Computed values

Compound  System  Functional  Remark  EV-referenced ε(+4/+3) of bixbyite In2O3 [eV]
near-interface O vacancy with 2 incorporated H atoms in an amorphous Al2O3/bixbyite In2O3(001) stack  at a depth of 7.3 Å from interface 1 in bixbyite In2O3  r2SCAN  one site in one model; one charge is only metastable; the passivant doesn't stay bonded at the defect; an unsure charge correction; the same calculation in HSE06 missed its lab check  1.71